DFT results

At the r²SCAN+D3(BJ) level, a freestanding sheet of trigonal PoSbBr (P3m1) (1 layer) (remark: doubtful) shows an electron affinity of 5.1 eV. According to HSE, the monoclinic ZnCsI3 (110) surface (C2/m) (8.2 Å film) has an electron affinity of 2.2 eV. According to PBEsol+D3, the (11-20) surface plane of rhombohedral KPF6 (potassium hexafluorophosphate) (R-3) (14.6 Å film) has an electron affinity of 1.7 eV. At the TASK level, the (100) surface of Al3B2As5 (I-4m2) (7.4 Å film) shows an electron affinity of 4.1 eV. At the HSE level, the rhombohedral SnCdAsSb (11-20) surface (R3m) (8.9 Å film) shows an electron affinity of 4.3 eV. According to r²SCAN+D3(BJ), a freestanding sheet of monoclinic ZrHf4S4Se6 (Cm) (1 layer) has an electron affinity of 5.1 eV. According to r²SCAN, the monoclinic Si3Ge2Sn (010) surface (Cm) (8.0 Å film, hydrogen-capped) has an electron affinity of 3.4 eV. According to HSE, the (11-20) surface of MgCd3STe3 (R3m) (4.5 Å film) has an electron affinity of 3.2 eV. At the GGA-PBEsol level, the trigonal AlGa2As3 (10-10) surface (P31m) (12.0 Å film) shows an electron affinity of 4.1 eV. At the r²SCAN level, the orthorhombic CaBaO2 (010) surface (Pnma) (3.7 Å film) shows an electron affinity of 0.7 eV. According to HSE, the orthorhombic Cu2TlCsCl4 (100) surface (I222) (11.1 Å film) has an electron affinity of 2.4 eV. At the TASK level, the trigonal IrMgRbCl6 (11-20) surface (P312) (6.3 Å film) shows an electron affinity of 5.0 eV. According to TM, the tetragonal AgRbI2 (100) surface (I-4m2) (9.0 Å film) has an electron affinity of 2.8 eV. According to HSEsol, a Br-for-I substitution in a sheet of MnCa2I6 (1 in 24) has an electron affinity of 2.9 eV. According to GGA-PBEsol, a (010)-oriented slab of KCNS (about 13 Å thick, with Se for the outermost S) has an electron affinity of 1.9 eV. According to r²SCAN+rVV10, the orthorhombic MgSr2Sb2 (010) surface (Cmc21) (8.8 Å film) has an electron affinity of 2.1 eV.